Calculations on Pd2Si (dipalladium silicide) (P-62m, #189) (Fe2P structure, under uniaxial tensile stress along [10-10]) with r2SCAN meta-GGA (remark: past the first instability in r2SCAN) yield a Pd-Si bond length (most elongated bond of this type) under a tensile strain of 35% of 3.557 Å, a Pd-Si bond length (most elongated bond of this type) under a tensile strain of 37.5% of 3.666 Å, a Pd-Si bond length (most elongated bond of this type) under a tensile strain of 40% of 3.773 Å, a Pd-Si bond length (most elongated bond of this type) under a tensile strain of 42.5% of 3.880 Å, a Pd-Si bond length (most elongated bond of this type) under a tensile strain of 45% of 3.989 Å and a Pd-Si bond length (most elongated bond of this type) under a tensile strain of 47.5% of 4.106 Å.